With r2SCAN+D4, we obtain for Si(SO4)2 (P-4) a mean atomic volume of 13.0 Å³/atom.
With r²SCAN, we obtain for MgPd3 (No. 194) (remark: the magnetic order is undecided) a total magnetic moment per atom of 0.06 μ_B/atom.
Calculations on the PtBe (1 0 1) surface (No. 123) with PBE yield a surface energy γ of 1.62 J/m².
Calculations on ZrAs2O7 (No. 14) with r²SCAN yield an ion-clamped dielectric constant (r²SCAN) of 2.98.
With RPBE, we obtain for the NiCuSb2 (10-10) surface (No. 164) a RPBE adsorption energy of C of 4.10 eV, a RPBE adsorption energy of CH3 of 1.01 eV and a relative adsorption energy E_ad(C) − E_ad(CH3) at the RPBE level of 3.09 eV.
With r2SCAN+rVV10, we obtain for KCuSc2Te4 (No. 160) a mean atomic volume of 28.9 Å³/atom.
With PBEsol, we obtain for Ca4P6N12Te (No. 217) a mean atomic volume of 14.7 Å³/atom.
Calculations on LiPdH (No. 123) with PBEsol yield a ρ_calc of 6.50 g cm⁻³ and a N(E_F) of 0.18 per eV per atom.